Simulation summary

CuSe2 in Pnnm, r2SCAN structure, axes c < a < b
functional: LAK + Boltzmann transport with a constant mean free path
remark: not checked against measurements
transverse orbital magnetoresistance Δρ/ρ at Bλ = 100 T nm (averaged over three axes): 0.33 %
transverse orbital magnetoresistance Δρ/ρ at Bλ = 1000 T nm (averaged over three axes): 12 %
longitudinal orbital MR ratio [ρ(B) − ρ(0)]/ρ(0) at Bℓ = 100 T nm, three-axis mean: 0.22 %
longitudinal orbital MR ratio [ρ(B) − ρ(0)]/ρ(0) at Bℓ = 1000 T nm, three-axis mean: 7.1 %

RhSi in Pnma, Rh lattice sites left vacant at random, 6.0 per 100 lattice sites, or 12% of the Rh sites
functional: PBEsol
rms displacement u_rms of atoms from their lattice sites: 0.10 angstrom
largest principal strain against the perfect crystal at equal volume (in any cell, uncertain by up to 2 points): 2.1 %

aqueous cleavage of the Si-Si bond of Si(OSiH3)3-SiH3 (a cluster model of silicon under its native oxide) by F⁻, 3 further explicit waters, etchant at 1 mol/L, associative path
functional: ωB97M-V/SMD//B3LYP-D4
remark: this method missed its lab check
ΔE_elec of the product complex vs. separated reactants: -167.2 kJ mol⁻¹

CH2C(C)CCH on Ru/Si-terminated RuSi(110) (CsCl prototype)
functional: rev-vdW-DF2
minimum adsorbate–surface C–Si distance: 1.79 angstrom
minimum adsorbate–surface C–Ru distance: 2.06 angstrom
longest intra-adsorbate C-C bond length: 1.50 angstrom
maximum C–H bond distance in the adsorbate: 1.10 angstrom